DFT results

r²SCAN run on Ga3Zn4Sr [#123] finished: field gradient Vzz (Sr) = 2.58 ×10²¹ V/m², field gradient's asymmetry (Sr) = 0.00, quadrupole coupling size (Sr) = 19.0 MHz, highest NQR line (Sr) = 3.17 MHz, field gradient Vzz (Zn) = -1.62 ×10²¹ V/m², field gradient's asymmetry (Zn) = 0.45
r²SCAN + spin-orbit coupling run on Ag2ZnI4 [Pmn21] finished: valence spin splitting = 0.00 meV, valence spin splitting coefficient α = 0.15 eV Å, conduction spin splitting = 0.00 meV
r²SCAN run on Ba2Au4AlSi3 [P-4m2] finished: elastic constant (C11) = 140 GPa, elastic constant (C12) = 43.0 GPa, elastic constant (C13) = 62.7 GPa, elastic constant (C33) = 114 GPa, elastic constant (C44) = 55.9 GPa, elastic constant (C66) = 30.9 GPa
r²SCAN shifted to the HSE06 gap run on Na3YB2O6 [#14] finished: onset of direct absorption at 1 per μm = 6.38 eV, theoretical onset above band gap = 0.81 eV, onset of direct absorption at 10 per μm = 7.45 eV, direct absorption at 589 nm = 0.00 per μm, efficiency of an ideal solar cell 0.5 μm thick by direct absorption = 0.0 %